Computed values

According to r2SCAN+rVV10, SnTiSe4 [C2/m, No. 12] has a density of states at the Fermi level with spin-orbit coupling of 0.25 per eV per atom.